Calculated properties

Formula & Symmetry & Theory & Net moment [μB/atom] \\
\hline
chromium molybdenum oxide CrMoO$_4$ & P-42$_1$m & DFT (r2SCAN) & 0.7 \\